Calculated properties

- Au(111) slab, initially bare, with O surface coverage of 20.6 atoms per square nanometre, 0.87 nm² cell: r2SCAN+rVV10 (remark: a rebuilt layer, which a real surface needn't reach; from a provisional projection) ⟨ICOHP⟩ of O–Au bonds for an added O atom bound to 3 Au with at least one of them over 0.6 Å higher than itself -2.85 eV, mean oxygen–gold bond order from ICOBI for added oxygen that is 3-fold coordinated by gold and sits over 0.6 Å below at least one of those atoms 0.37